Calculated properties

crystal & space group & functional & result \\
\hline
Gd$_6$ZnSi$_2$S$_{14}$ & P3 & r2SCAN & magnetic moment 0.0 μB per atom \\
Sc$_3$MgCo$_2$ & P4/mmm & r²SCAN with spin–orbit coupling & orbital moments (spins along c, Co) 0.041 μB; orbital moments (spins along a, Co) 0.042 μB \\
PaPt$_2$Zn & R$\bar{3}$m & r2SCAN & electrons per atom (filled shells, Zn 3d) 10; band centre from the Fermi level (filled shells, Zn 3d) -7.61 eV \\
MgPd2ZnAl2 & P-3m1 & r2SCAN & electrons per atom (filled shells, Pd 4d) 9.5; band centre from the Fermi level (filled shells, Pd 4d) -4.04 eV; electrons per atom (filled shells, Zn 3d) 9.9; band centre from the Fermi level (filled shells, Zn 3d) -8.29 eV; electrons per atom (filled shells, Al 3p) 2.7; band centre from the Fermi level (filled shells, Al 3p) -3.94 eV \\
Y$_3$NbO$_7$ & P$\bar{1}$ & r2SCAN & nearest neighbours (Nb–O) 1.96 Å; nearest neighbours (Y–O) 2.18 Å \\
CaNi2Zn3 & P6/mmm & r2SCAN & absorption of a small sphere in water (400 to 700 nm) 22 μm²/μm³; absorption of a small sphere in water (700 to 1350 nm) 5.5 μm²/μm³ \\
Ni5Rh2 & C2/c & r2SCAN & magnetic moment 0.9 μB per atom \\
SrPd$_2$Al$_{10}$ & Cmcm & r2SCAN & absorption of a small sphere in water (400 to 700 nm) 9.8 μm²/μm³; absorption of a small sphere in water (700 to 1350 nm) 2.9 μm²/μm³ \\
LiTi$_2$I$_6$ & P$\bar{1}$ & r²SCAN+U+rVV10 & mean Bader basin volume (Li) 4.1 Å³; mean Bader basin volume (Ti) 12.7 Å³; mean Bader basin volume (I) 45.8 Å³ \\
MgV$_2$Rh$_9$ & P4/mmm & r2SCAN & quadrupole coupling size (V) 0.303 MHz; highest NQR line (V) 0.065 MHz \\
RbTlCl$_2$F$_2$ & Cmcm & r²SCAN with spin–orbit coupling & valence spin splitting 0.00 meV; valence spin splitting coefficient α 0.00 eV Å; conduction spin splitting 0.00 meV; conduction spin splitting coefficient α 0.00 eV Å \\
Nb2Ru5ZnB2 & P4/mbm & r2SCAN & interband ε2 (3 eV) 24; interband ε2 (5 eV) 12 \\
NaLiMgGe & F$\bar{4}$3m & r2SCAN & electrons per atom (filled shells, Ge 4s) 1.7; band centre from the valence band top (filled shells, Ge 4s) -8.32 eV; electrons per atom (filled shells, Ge 4p) 4.4; band centre from the valence band top (filled shells, Ge 4p) -2.13 eV \\
Li2TlMnBr6 & R-3 & HSE06 & sizes of the largest moments within atomic spheres (Mn) 4.50 μB \\
La$_2$AuZn$_3$Al$_4$ & P$\bar{4}$m2 & r2SCAN & absorption of a small sphere in water (400 to 700 nm) 14 μm²/μm³; absorption of a small sphere in water (700 to 1350 nm) 5.6 μm²/μm³ \\
CaNi$_4$Sn$_2$ & I4/mcm & r2SCAN & bulk modulus 121 GPa \\